MoCl3, two-dimensional structure, +3.6% biaxial strain in its plane / HSE06@PBE / computed E_g^dir 0.658 eV / maximum atom-resolved spin moment 0.000 Bohr magnetons